{"compound": "a-InGaZnO4", "system": "metal with a share of the trapped electrons at an O vacancy holding one H (charge -1; with two electrons trapped on metals)", "method": "LAK on r2SCAN geometries", "remark": "such values missed their lab check; a learned potential made the glass; some sites may ionize in a larger cell; some sites include a lasting rearrangement of the glass; most sites are probably less stable than at charge +1", "size of the quadrupole coupling C_Q of ⁶⁷Zn (mean over the 3 sites where it's bonded to 4 O) [MHz]": 12.2}